Calculated properties

| Compound | Symmetry | System | Theory | Remark | Result |
|---|---|---|---|---|---|
| C₁₆H₁₁N₃ | P1̄ | - | rVV10 | - | hole mass (harmonic mean over directions) 2.416 m_e |
| Cs1 Ge2 K1 Sb2 | P3m1 | at the lattice parameters of CsKGe₂As₂ | r2SCAN | - | computed band gap 0.67 eV |
| Al2 Cu1 Ru1 | P4/mmm | - | WC | - | lowest optical phonon at the zone centre (negative if imaginary) 146.3 cm⁻¹ |
| Al4 Ca1 Co4 N8 Sr1 | P1 | - | SevenNet-0 (machine-learned potential) | - | bulk modulus 114 GPa |
| Cs1 La2 O4 Rb1 | P6̄m2 | - | SevenNet-l3i5 (machine-learned potential) | without LO-TO splitting | top optical phonon 395 cm⁻¹ |
| MnRe₂O₈ (manganese perrhenate) | P3̄m1 | under biaxial strain of +1.5% in the (0001) plane | LDA+U | not the ground state | net moment 0.45 μB per atom |
| Co3 Cu2 Ni2 | R3m | at 9 GPa | PBEsol | - | density of states within about 0.2 eV of the Fermi level 0.885 states/eV per atom; spin polarisation near the Fermi level -62.83 %; largest spin moment on one atom 1.579 μB |
| Al1 Fe3 Nb2 | P4/mmm | - | PBEsol | - | density of states within about 0.2 eV of the Fermi level 0.711 states/eV per atom; spin polarisation near the Fermi level 60.20 %; largest spin moment on one atom 1.076 μB; magnetocrystalline anisotropy (positive for an easy axis) 0.004 meV/atom; magnetocrystalline anisotropy per volume (positive for an easy axis) 0.045 MJ/m³; orbital moment of the most magnetic element 0.007 μB |
| Mo1 Se2 Te4 Ti2 | P3m1 | - | r²SCAN+rVV10 | - | density of states within about 0.2 eV of the Fermi level 0.434 states/eV per atom |
| C₅H₆N₂O₄ | P1̄ | - | DD-RSH-CAM | - | computed smallest direct gap 7.594 eV |
| Cu1 O6 Si2 Zn1 | R3 | - | r2SCAN | - | density 5.223 g/cm³; mean distance to the nearest neighbour 1.812 Å; lattice constant a 4.741 Å; lattice constant c 13.77 Å; mean distance from the Si site to its 6 nearest neighbours 1.790 Å |
| C₇H₅P | Pc | +1% [010] uniaxial strain | rVV10 | - | energy relative to the unstrained cell 0.037 meV/atom; uniaxial stress, positive in tension 0.058 GPa |